DFT results

Q: What does scalar-relativistic CCSD(T) give for a free pair of neutral oxygen and platinum atoms (most stable electronic state found, E = 0 for the dissociated atoms) (remark: not checked against measurements; lacks spin-orbit coupling, which matters here)?
A: The interaction energy ΔE_int at 0.8 Å is 159.3 eV, the interaction energy ΔE_int at 0.9 Å is 92.00 eV, the interaction energy ΔE_int at 1 Å is 52.70 eV, the interaction energy ΔE_int at 1.1 Å is 28.82 eV, the interaction energy ΔE_int at 1.2 Å is 14.16 eV and the interaction energy ΔE_int at 1.3 Å is 5.360 eV.

Task: estimate the scalar-relativistic MP2 result for a free pair of neutral yttrium and thallium atoms (most stable electronic state found, E = 0 for the dissociated atoms) (remark: not checked against measurements; lacks spin-orbit coupling, which matters here).
Answer: interaction energy ΔE_int at 1.8 Å 12.41 eV, interaction energy ΔE_int at 2 Å 5.526 eV, interaction energy ΔE_int at 2.4 Å 0.327 eV and interaction energy ΔE_int at 2.6 Å -0.501 eV

Q: What does scalar-relativistic ωB97M-V give for a free pair of neutral rubidium and rhodium atoms (most stable electronic state found, E = 0 for the dissociated atoms) (remark: not checked against measurements)?
A: The interaction energy ΔE_int at 0.3 Å is 10080.9 eV, the interaction energy ΔE_int at 0.35 Å is 6804.8 eV, the interaction energy ΔE_int at 0.4 Å is 4835.9 eV, the interaction energy ΔE_int at 0.45 Å is 3415.5 eV, the interaction energy ΔE_int at 0.5 Å is 2443.9 eV and the interaction energy ΔE_int at 0.6 Å is 1360.1 eV.

Q: What does scalar-relativistic LDA give for a free pair of neutral titanium and rhodium atoms (most stable electronic state found, E = 0 for the dissociated atoms) (remark: not checked against measurements)?
A: The interaction energy ΔE_int at 1.2 Å is 30.17 eV, the interaction energy ΔE_int at 1.3 Å is 14.25 eV, the interaction energy ΔE_int at 1.4 Å is 4.522 eV, the interaction energy ΔE_int at 1.5 Å is -1.211 eV, the interaction energy ΔE_int at 1.6 Å is -4.447 eV and the interaction energy ΔE_int at 1.8 Å is -6.929 eV.

Task: estimate the scalar-relativistic Hartree-Fock result for a free pair of neutral titanium and osmium atoms (most stable electronic state found, E = 0 for the dissociated atoms) (remark: not checked against measurements).
Answer: interaction energy ΔE_int at 0.3 Å 9373.9 eV, interaction energy ΔE_int at 0.35 Å 6267.7 eV, interaction energy ΔE_int at 0.4 Å 4286.0 eV, interaction energy ΔE_int at 0.45 Å 3000.9 eV, interaction energy ΔE_int at 0.5 Å 2156.1 eV and interaction energy ΔE_int at 0.6 Å 1184.7 eV

Task: estimate the scalar-relativistic PBE0 result for a free pair of neutral potassium and molybdenum atoms (most stable electronic state found, E = 0 for the dissociated atoms) (remark: not checked against measurements).
Answer: interaction energy ΔE_int at 1.2 Å 54.84 eV, interaction energy ΔE_int at 1.3 Å 37.19 eV, interaction energy ΔE_int at 1.4 Å 25.46 eV, interaction energy ΔE_int at 1.5 Å 17.31 eV, interaction energy ΔE_int at 1.6 Å 11.85 eV and interaction energy ΔE_int at 1.8 Å 5.924 eV

Task: estimate the scalar-relativistic r2SCAN result for a free pair of neutral sulfur and tellurium atoms (most stable electronic state found, E = 0 for the dissociated atoms) (remark: not checked against measurements).
Answer: interaction energy ΔE_int at 0.25 Å 8734.6 eV, interaction energy ΔE_int at 0.3 Å 5834.1 eV, interaction energy ΔE_int at 0.35 Å 3985.8 eV, interaction energy ΔE_int at 0.45 Å 2029.9 eV, interaction energy ΔE_int at 0.5 Å 1517.4 eV and interaction energy ΔE_int at 0.6 Å 903.8 eV

Task: estimate the scalar-relativistic CCSD(T) result for an isolated pair of neutral Ne and Te atoms (lowest electronic state found, relative to the separate atoms) (remark: not checked against measurements).
Answer: interaction energy ΔE_int at 1.1 Å 55.60 eV, interaction energy ΔE_int at 1.2 Å 35.08 eV, interaction energy ΔE_int at 1.3 Å 22.52 eV, interaction energy ΔE_int at 1.4 Å 14.74 eV, interaction energy ΔE_int at 1.5 Å 9.877 eV and interaction energy ΔE_int at 1.6 Å 6.794 eV

Task: estimate the scalar-relativistic LDA result for a free pair of neutral magnesium and barium atoms (most stable electronic state found, E = 0 for the dissociated atoms) (remark: not checked against measurements).
Answer: interaction energy ΔE_int at 1.8 Å 9.478 eV, interaction energy ΔE_int at 2 Å 5.350 eV, interaction energy ΔE_int at 2.2 Å 3.146 eV, interaction energy ΔE_int at 2.4 Å 1.914 eV, interaction energy ΔE_int at 2.6 Å 1.242 eV and interaction energy ΔE_int at 2.8 Å 0.693 eV

Task: estimate the scalar-relativistic r2SCAN result for a free pair of neutral oxygen and arsenic atoms (most stable electronic state found, E = 0 for the dissociated atoms) (remark: not checked against measurements).
Answer: interaction energy ΔE_int at 1 Å 33.24 eV, interaction energy ΔE_int at 1.1 Å 15.70 eV, interaction energy ΔE_int at 1.2 Å 5.526 eV, interaction energy ΔE_int at 1.3 Å -0.167 eV and interaction energy ΔE_int at 1.4 Å -3.158 eV

Q: What does scalar-relativistic ωB97M-V give for a free pair of neutral manganese and bromine atoms (most stable electronic state found, E = 0 for the dissociated atoms) (remark: not checked against measurements)?
A: The interaction energy ΔE_int at 0.25 Å is 9145.7 eV, the interaction energy ΔE_int at 0.3 Å is 5999.1 eV, the interaction energy ΔE_int at 0.35 Å is 4099.6 eV, the interaction energy ΔE_int at 0.4 Å is 2781.7 eV, the interaction energy ΔE_int at 0.45 Å is 1952.0 eV and the interaction energy ΔE_int at 0.5 Å is 1418.1 eV.

Task: estimate the scalar-relativistic PBE0 result for an isolated pair of neutral Ca and Cs atoms (lowest electronic state found, relative to the separate atoms) (remark: not checked against measurements).
Answer: interaction energy ΔE_int at 2 Å 8.217 eV, interaction energy ΔE_int at 2.2 Å 4.790 eV, interaction energy ΔE_int at 2.4 Å 2.944 eV, interaction energy ΔE_int at 2.6 Å 1.915 eV, interaction energy ΔE_int at 2.8 Å 1.285 eV and interaction energy ΔE_int at 3 Å 0.865 eV

Q: What does scalar-relativistic MP2 give for a free pair of neutral aluminum and tungsten atoms (most stable electronic state found, E = 0 for the dissociated atoms) (remark: not checked against measurements; lacks spin-orbit coupling, which matters here)?
A: The interaction energy ΔE_int at 0.9 Å is 179.1 eV, the interaction energy ΔE_int at 1 Å is 115.7 eV, the interaction energy ΔE_int at 1.1 Å is 74.48 eV, the interaction energy ΔE_int at 1.2 Å is 47.89 eV, the interaction energy ΔE_int at 1.3 Å is 31.08 eV and the interaction energy ΔE_int at 1.4 Å is 20.39 eV.

Task: estimate the scalar-relativistic Hartree-Fock result for a free pair of neutral nickel and antimony atoms (most stable electronic state found, E = 0 for the dissociated atoms) (remark: not checked against measurements).
Answer: interaction energy ΔE_int at 2.2 Å 1.475 eV

Task: estimate the scalar-relativistic Hartree-Fock result for a free pair of neutral hafnium and tungsten atoms (most stable electronic state found, E = 0 for the dissociated atoms) (remark: not checked against measurements; lacks spin-orbit coupling, which matters here).
Answer: interaction energy ΔE_int at 1.8 Å 6.208 eV, interaction energy ΔE_int at 2 Å 2.778 eV and interaction energy ΔE_int at 2.2 Å 1.395 eV

Q: What does scalar-relativistic LDA give for a free pair of neutral iron and xenon atoms (most stable electronic state found, E = 0 for the dissociated atoms) (remark: not checked against measurements)?
A: The interaction energy ΔE_int at 0.7 Å is 657.3 eV, the interaction energy ΔE_int at 0.8 Å is 407.0 eV, the interaction energy ΔE_int at 0.9 Å is 254.3 eV, the interaction energy ΔE_int at 1 Å is 157.8 eV, the interaction energy ΔE_int at 1.1 Å is 100.3 eV and the interaction energy ΔE_int at 1.2 Å is 66.43 eV.

Task: estimate the scalar-relativistic r2SCAN result for an isolated pair of neutral He and Sr atoms (lowest electronic state found, relative to the separate atoms) (remark: not checked against measurements).
Answer: interaction energy ΔE_int at 0.3 Å 683.7 eV, interaction energy ΔE_int at 0.35 Å 495.6 eV, interaction energy ΔE_int at 0.4 Å 368.5 eV, interaction energy ΔE_int at 0.45 Å 277.2 eV, interaction energy ΔE_int at 0.5 Å 210.4 eV and interaction energy ΔE_int at 0.6 Å 125.2 eV

Task: estimate the scalar-relativistic LDA result for a free pair of neutral beryllium and molybdenum atoms (most stable electronic state found, E = 0 for the dissociated atoms) (remark: not checked against measurements).
Answer: interaction energy ΔE_int at 0.8 Å 80.95 eV, interaction energy ΔE_int at 0.9 Å 49.02 eV, interaction energy ΔE_int at 1 Å 29.62 eV, interaction energy ΔE_int at 1.1 Å 18.10 eV, interaction energy ΔE_int at 1.2 Å 11.42 eV and interaction energy ΔE_int at 1.3 Å 7.541 eV

Q: What does scalar-relativistic PBE0 give for a free pair of neutral fluorine and platinum atoms (most stable electronic state found, E = 0 for the dissociated atoms) (remark: not checked against measurements)?
A: The interaction energy ΔE_int at 0.6 Å is 565.5 eV and the interaction energy ΔE_int at 0.7 Å is 317.7 eV.

Q: What does scalar-relativistic CCSD(T) give for a free pair of neutral tellurium and bismuth atoms (most stable electronic state found, E = 0 for the dissociated atoms) (remark: not checked against measurements; lacks spin-orbit coupling, which matters here)?
A: The interaction energy ΔE_int at 2 Å is 4.207 eV and the interaction energy ΔE_int at 2.2 Å is -0.082 eV.

Q: What does scalar-relativistic ωB97M-V give for a free pair of neutral cadmium and tungsten atoms (most stable electronic state found, E = 0 for the dissociated atoms) (remark: not checked against measurements)?
A: The interaction energy ΔE_int at 0.4 Å is 7928.9 eV, the interaction energy ΔE_int at 0.45 Å is 5470.0 eV, the interaction energy ΔE_int at 0.5 Å is 3875.5 eV, the interaction energy ΔE_int at 0.6 Å is 2100.7 eV, the interaction energy ΔE_int at 0.7 Å is 1203.5 eV and the interaction energy ΔE_int at 0.8 Å is 704.6 eV.

Q: What does scalar-relativistic MP2 give for a free pair of neutral rhodium and lead atoms (most stable electronic state found, E = 0 for the dissociated atoms) (remark: not checked against measurements; lacks spin-orbit coupling, which matters here; far from CCSD(T), as second order isn't enough)?
A: The interaction energy ΔE_int at 1.8 Å is 4.323 eV, the interaction energy ΔE_int at 2 Å is -1.779 eV and the interaction energy ΔE_int at 2.2 Å is -4.185 eV.

Task: estimate the scalar-relativistic ωB97M-V result for a free pair of neutral gallium and iridium atoms (most stable electronic state found, E = 0 for the dissociated atoms) (remark: not checked against measurements).
Answer: interaction energy ΔE_int at 0.35 Å 8264.0 eV, interaction energy ΔE_int at 0.4 Å 5623.3 eV, interaction energy ΔE_int at 0.45 Å 3959.5 eV, interaction energy ΔE_int at 0.5 Å 2844.6 eV, interaction energy ΔE_int at 0.6 Å 1489.7 eV and interaction energy ΔE_int at 0.7 Å 815.5 eV

Q: What does scalar-relativistic LDA give for a free pair of neutral germanium and osmium atoms (most stable electronic state found, E = 0 for the dissociated atoms) (remark: not checked against measurements; lacks spin-orbit coupling, which matters here)?
A: The interaction energy ΔE_int at 1 Å is 177.2 eV, the interaction energy ΔE_int at 1.1 Å is 109.6 eV, the interaction energy ΔE_int at 1.2 Å is 67.89 eV, the interaction energy ΔE_int at 1.3 Å is 41.69 eV, the interaction energy ΔE_int at 1.4 Å is 24.55 eV and the interaction energy ΔE_int at 1.5 Å is 13.12 eV.